First-principles data

Q: What does r2SCAN meta-GGA give for CuAgAuZn2 (space group No. 63)?
A: The volume-normalized absorption cross section of a small nanosphere in water (400–700 nm) is 21 μm²/μm³ and the volume-normalized absorption cross section of a small nanosphere in water (700–1350 nm) is 1.3 μm²/μm³.

Q: What does r2SCAN meta-GGA give for V5Ru6Ir (space group No. 71)?
A: The volume-normalized absorption cross section of a small nanosphere in water (400–700 nm) is 5.7 μm²/μm³ and the volume-normalized absorption cross section of a small nanosphere in water (700–1350 nm) is 2.3 μm²/μm³.

Task: estimate the r2SCAN meta-GGA result for AgNiS2 (space group No. 166).
Answer: volume-normalized absorption cross section of a small nanosphere in water (400–700 nm) 16 μm²/μm³ and volume-normalized absorption cross section of a small nanosphere in water (700–1350 nm) 8.5 μm²/μm³

Task: estimate the r²SCAN+rVV10 result for Y2GeSb (space group Cmcm).
Answer: volume-normalized absorption cross section of a small nanosphere in water (400–700 nm) 12 μm²/μm³ and volume-normalized absorption cross section of a small nanosphere in water (700–1350 nm) 6.7 μm²/μm³

Q: What does r2SCAN meta-GGA give for TaNiB (space group No. 11)?
A: The volume-normalized absorption cross section of a small nanosphere in water (400–700 nm) is 10 μm²/μm³ and the volume-normalized absorption cross section of a small nanosphere in water (700–1350 nm) is 3.4 μm²/μm³.

Task: estimate the r2SCAN meta-GGA result for Ca6Rh2Pt (space group No. 71).
Answer: volume-normalized absorption cross section of a small nanosphere in water (400–700 nm) 25 μm²/μm³ and volume-normalized absorption cross section of a small nanosphere in water (700–1350 nm) 7.3 μm²/μm³

Q: What does r2SCAN meta-GGA give for Zr2GaC (space group No. 160)?
A: The volume-normalized absorption cross section of a small nanosphere in water (400–700 nm) is 14 μm²/μm³ and the volume-normalized absorption cross section of a small nanosphere in water (700–1350 nm) is 7.0 μm²/μm³.

Q: What does r2SCAN meta-GGA give for Sc6RuBi2 (space group No. 189)?
A: The volume-normalized absorption cross section of a small nanosphere in water (400–700 nm) is 13 μm²/μm³ and the volume-normalized absorption cross section of a small nanosphere in water (700–1350 nm) is 7.0 μm²/μm³.

Q: What does r2SCAN meta-GGA give for BaMg2Ag4Zn (space group No. 166)?
A: The volume-normalized absorption cross section of a small nanosphere in water (400–700 nm) is 19 μm²/μm³ and the volume-normalized absorption cross section of a small nanosphere in water (700–1350 nm) is 2.7 μm²/μm³.

Task: estimate the r2SCAN meta-GGA result for Ti2CrGa (space group No. 123).
Answer: volume-normalized absorption cross section of a small nanosphere in water (400–700 nm) 8.2 μm²/μm³ and volume-normalized absorption cross section of a small nanosphere in water (700–1350 nm) 4.0 μm²/μm³

Task: estimate the r2SCAN meta-GGA result for Ca4Ni2CuC5 (space group No. 12).
Answer: volume-normalized absorption cross section of a small nanosphere in water (400–700 nm) 19 μm²/μm³ and volume-normalized absorption cross section of a small nanosphere in water (700–1350 nm) 7.8 μm²/μm³

Task: estimate the r2SCAN meta-GGA result for V2Mn (space group No. 63).
Answer: volume-normalized absorption cross section of a small nanosphere in water (400–700 nm) 9.2 μm²/μm³ and volume-normalized absorption cross section of a small nanosphere in water (700–1350 nm) 3.6 μm²/μm³

Q: What does r2SCAN meta-GGA give for La2Zn5Al3 (space group P-4m2)?
A: The volume-normalized absorption cross section of a small nanosphere in water (400–700 nm) is 14 μm²/μm³ and the volume-normalized absorption cross section of a small nanosphere in water (700–1350 nm) is 4.8 μm²/μm³.

Q: What does r2SCAN meta-GGA give for BaAgGa2Al (space group No. 119)?
A: The volume-normalized absorption cross section of a small nanosphere in water (400–700 nm) is 15 μm²/μm³ and the volume-normalized absorption cross section of a small nanosphere in water (700–1350 nm) is 7.6 μm²/μm³.

Task: estimate the r2SCAN meta-GGA result for ScPd3Pt (space group C2/m).
Answer: volume-normalized absorption cross section of a small nanosphere in water (400–700 nm) 13 μm²/μm³ and volume-normalized absorption cross section of a small nanosphere in water (700–1350 nm) 5.0 μm²/μm³

Task: estimate the r2SCAN meta-GGA result for YPtAl4Ge2 (space group No. 166).
Answer: volume-normalized absorption cross section of a small nanosphere in water (400–700 nm) 12 μm²/μm³ and volume-normalized absorption cross section of a small nanosphere in water (700–1350 nm) 5.1 μm²/μm³

Task: estimate the r2SCAN meta-GGA result for Sc2IrGa6 (space group No. 65).
Answer: volume-normalized absorption cross section of a small nanosphere in water (400–700 nm) 14 μm²/μm³ and volume-normalized absorption cross section of a small nanosphere in water (700–1350 nm) 4.6 μm²/μm³

Q: What does r2SCAN meta-GGA give for La2NiGa12 (space group No. 125)?
A: The volume-normalized absorption cross section of a small nanosphere in water (400–700 nm) is 9.6 μm²/μm³ and the volume-normalized absorption cross section of a small nanosphere in water (700–1350 nm) is 3.8 μm²/μm³.

Task: estimate the r2SCAN meta-GGA result for VRhGe (space group No. 129).
Answer: volume-normalized absorption cross section of a small nanosphere in water (400–700 nm) 11 μm²/μm³ and volume-normalized absorption cross section of a small nanosphere in water (700–1350 nm) 2.8 μm²/μm³

Q: What does r2SCAN meta-GGA give for CaIrInSn (space group No. 12)?
A: The volume-normalized absorption cross section of a small nanosphere in water (400–700 nm) is 19 μm²/μm³ and the volume-normalized absorption cross section of a small nanosphere in water (700–1350 nm) is 6.4 μm²/μm³.

Task: estimate the r2SCAN meta-GGA result for Ba2SrAg3O6 (space group No. 123).
Answer: volume-normalized absorption cross section of a small nanosphere in water (400–700 nm) 12 μm²/μm³ and volume-normalized absorption cross section of a small nanosphere in water (700–1350 nm) 16 μm²/μm³

Task: estimate the r2SCAN meta-GGA result for Ca5MgZn2 (space group I4/mcm).
Answer: volume-normalized absorption cross section of a small nanosphere in water (400–700 nm) 70 μm²/μm³ and volume-normalized absorption cross section of a small nanosphere in water (700–1350 nm) 4.4 μm²/μm³

Task: estimate the r2SCAN meta-GGA result for RhPdGa2 (space group C2/m).
Answer: volume-normalized absorption cross section of a small nanosphere in water (400–700 nm) 18 μm²/μm³ and volume-normalized absorption cross section of a small nanosphere in water (700–1350 nm) 6.4 μm²/μm³

Q: What does r2SCAN meta-GGA give for NdPtGa (space group No. 62)?
A: The volume-normalized absorption cross section of a small nanosphere in water (400–700 nm) is 21 μm²/μm³ and the volume-normalized absorption cross section of a small nanosphere in water (700–1350 nm) is 5.3 μm²/μm³.